Computed values

compound	symmetry	method	density of states within about 0.4 eV of the Fermi level [states/eV per atom]
Al2La3	P4/mbm	PBEsol	1.314